Formula; Space group; Theory; ωp [eV]; Root-mean-square Fermi velocity [×10⁵ m/s]; ρ0 × λ [×10⁻¹⁶ Ω m²]; Smallest principal plasma frequency [eV]; Maximum plasma energy ħω_p [eV]; ρ × λ (best axis) [×10⁻¹⁶ Ω m²]
AgPd7Se2; I4/mmm, No. 139; DFT-r2SCAN; 3.81; 3.69; 15.3; 3.39; 4.53; 13.3
Fe12Dy2P7; Pm, No. 6; DFT-r2SCAN; 1.18; 1.15; 44.2; 1.11; 1.27; 39.0
ScTe5; Cmcm, No. 63; r2SCAN+rVV10; 3.74; 8.95; 32.7; 0.40; 5.19; 16.7
Ti5WAl2; I4/mmm; DFT-r2SCAN; 2.31; 2.78; 27.7; 2.06; 2.43; 26.7
Pt2Ni5Co; C2/m, No. 12; DFT-r2SCAN; 5.07; 3.41; 9.17; 4.91; 5.29; 8.58
GaHf2N; R3m, No. 160; DFT-r2SCAN; 4.40; 6.12; 16.0; 3.28; 4.86; 13.6
NiCoYGe2; I-4m2, No. 119; DFT-r2SCAN; 4.96; 6.13; 12.9; 4.40; 5.91; 9.25
Ni7Mg2Ca3; R-3m, No. 166; DFT-r2SCAN; 2.65; 2.41; 17.9; 2.32; 2.80; 15.9
Li2Mg2IrAuIn2; P-4m2; DFT-r2SCAN; 6.24; 8.78; 11.6; 5.80; 6.44; 10.8
Sr4Pt3Au; Pmm2; DFT-r2SCAN; 3.32; 6.43; 30.3; 2.39; 3.94; 23.0
BiGa2Pd9; P4/mmm, No. 123; DFT-r2SCAN; 3.05; 2.76; 17.1; 2.97; 3.09; 16.3
IrNi14Mg; Amm2, No. 38; DFT-r2SCAN; 4.16; 2.55; 9.57; 3.82; 4.41; 8.19